{"compound": "clean 2×1-reconstructed Si(001) surface", "system": "band of the bend of SiH bonded to three Si (2 modes per cell) at the reacting site after the step SiH3CH3(g) → SiH2CH3* + H* (at neighbouring atoms of two dimers in one row (bare Si and bare Ge)), 2.4 nm² surface cell", "method": "PBEsol", "remark": "the product may have lower forms", "harmonic wavenumber (intensity-weighted mean) [cm-1]": 586}
{"compound": "alpha-quartz SiO2", "system": "pair made of an O interstitial and an O interstitial, charge +1, C1 but nearly C2 symmetry, local vibrational mode: the only one, mainly a stretch of O-O", "method": "RPBE at r2SCAN's lattice", "remark": "its lab check passed, but had no case like this", "harmonic wavenumber [cm-1]": 1633}